At the r²SCAN level, BaLa₃Pd [Pm-3m] shows a formation energy of -0.16 eV per atom. According to GGA-PBEsol, DyVO4 [I41/amd] has a formation energy of -3.00 eV per atom.